First-principles data

orthorhombic Se2Th in Pnma; r²SCAN+rVV10; magnetic moment per atom: 0.0 Bohr magnetons per atom
monoclinic O8P2Pb3; r²SCANh; magnetic moment per atom: 0.0 Bohr magnetons per atom
cubic Li3Sb4Y3 in I-43d; r²SCAN; magnetic moment per atom: 0.0 Bohr magnetons per atom
trigonal Fe4KO7 in P312; r²SCAN+U; magnetic moment per atom: 0.0 Bohr magnetons per atom
cubic Ba3I3Rh in I4132; r²SCAN; magnetic moment per atom: 0.0 Bohr magnetons per atom
rhombohedral As3Sn4 in R-3m; r²SCAN; magnetic moment per atom: 0.0 Bohr magnetons per atom
triclinic As4O18Sr3V2 in P1; r²SCAN+U; magnetic moment per atom: 0.0 Bohr magnetons per atom
cubic BeIrOsTa in F-43m; r²SCAN; magnetic moment per atom: 0.0 Bohr magnetons per atom
trigonal AgBr6Cs2Ga in P-3m1; HSEsol; magnetic moment per atom: 0.0 Bohr magnetons per atom
orthorhombic ORa2Se in Pmmn; r²SCAN; magnetic moment per atom: 0.0 Bohr magnetons per atom
ZnAl4TcS8 in Pmn21; r²SCAN+rVV10; magnetic moment per atom: 0.0 Bohr magnetons per atom
orthorhombic CuHf4Si2 in Cmmm; r²SCAN; magnetic moment per atom: 0.0 Bohr magnetons per atom
orthorhombic Al3CuSc2 in Cmcm; r²SCAN; magnetic moment per atom: 0.0 Bohr magnetons per atom
LiIO4 in Pnc2; r²SCAN; magnetic moment per atom: 0.0 Bohr magnetons per atom
hexagonal As3CuZr5 in P63/mcm; r²SCAN; magnetic moment per atom: 0.0 Bohr magnetons per atom
α-CdO4S; r²SCANh; magnetic moment per atom: 0.0 Bohr magnetons per atom